ScAlN2 (space group Pna21), (010) surface plane, 10.3 Å slab / DFT-PBEsol / electron affinity: 2.04 eV
BAs (space group P63/mmc), sheet, 2 layers / rev-vdW-DF2 / ionization potential: 5.14 eV
lonsdaleite-type tin / DFT-PBEsol (remark: doubtful) / density of states within about 0.2 eV of the Fermi level: 0.052 states/eV per atom
hafnium titanate (space group P-421m), (100) surface plane, 9.3 Å slab / DFT-PBE / ionization potential: 7.63 eV